When VNbO4 (Pmc21, orthorhombic) is calculated with DFT-HSE06, the largest spin moment on one atom is 1.617 μB.
We ran DFT (LDA) on Al5GaNi6 (0 1 0) (Cmmm, orthorhombic) (12.2 Å film) (remark: doubtful: it includes the strain energy of another functional's geometry) and found that its surface energy is 2.0 J/m².